DFT results

Q: What does PBE+U give for K3Mn2ZnF9 in P4/mmm?
A: The magnetic moment per atom is 0.0 μB per atom.